Calculated properties

With HSE06, we obtain for a Si vacancy with added 3 H near the interface of SiO2 on the polar faces of 4H-SiC (Si-face (0001) 4H-SiC under study at interface 1 with SiO2, defect depth 3.2 Å in the 4H-SiC) (remark: one site in one model; one charge is only metastable; this method missed its lab check) a Fermi level above the 4H-SiC VBM at which charge states +1 and 0 have equal formation energy of -0.35 eV.